Simulation summary

[SCAN] Ru2CuAl6 (space group C2/m), at 5 GPa: N(E) within ~0.2 eV of EF = 0.183 states/eV per atom
[PBEsol+SOC] SrAgGa3 (space group I4mm): N(E) within ~0.2 eV of EF = 0.341 states/eV per atom
[SCAN] Nb6GaGe (space group Pm-3): N(E) within ~0.2 eV of EF = 1.360 states/eV per atom
[r²SCAN] Au6CuAl2 (space group C2/m), +3.6% biaxial strain in the (001) plane: N(E) within ~0.2 eV of EF = 0.288 states/eV per atom